{"compound": "SnSb", "system": "(100)-oriented slab, thickness ≈ 15 Å, Si substituted for the outermost Sn", "method": "DFT-PBEsol", "work function [eV]": 4.48}
{"compound": "Pb4CdS4Se", "space_group": "Cm", "method": "DFT-PBEsol", "lattice parameter along the a axis [Å]": 13.70, "unit-cell parameter b [Å]": 4.143, "c-axis lattice parameter [Å]": 10.12, "conventional unit cell angle β [degrees]": 119.6}
{"compound": "TiTaAl4", "space_group": "Amm2", "system": "(010) surface, 3.9 Å film", "method": "DFT-PBE", "remark": "doubtful: it includes the strain energy of another functional's geometry", "surface energy per unit area [J/m²]": 1.80}
{"compound": "orthorhombic SrCuO2", "system": "(001) facet, 5.9-Å-thick slab", "method": "DFT-PBEsol", "surface energy per unit area [J/m²]": 1.06}
{"compound": "SnZnTe2", "space_group": "No. 160", "system": "Hg dopant on a Zn site (HgZn), 1 out of 7", "method": "r²SCAN+D3(BJ)", "lattice parameter along the a axis [Å]": 4.287, "c-axis lattice parameter [Å]": 25.16, "doped-site bond distance d_avg, averaged over the 4 nearest neighbours [Å]": 2.785, "volume change per atom [%]": 1.364}
{"compound": "ζ-Nb4C3", "system": "neutral C vacancy (VC) (site 2 of 2), Nb-rich case, periodic cell with 28 atoms", "method": "DFT-PBEsol", "defect formation enthalpy ΔH_f [eV]": -0.38}
{"compound": "W2CoNi", "space_group": "No. 47", "system": "(110) facet, 6.4-Å-thick slab", "method": "AM05", "work function [eV]": 4.76}
{"compound": "ScAlO3", "space_group": "No. 160", "system": "(11-20) facet, 11.2-Å-thick slab", "method": "DFT-PBE", "ionisation energy [eV]": 6.37}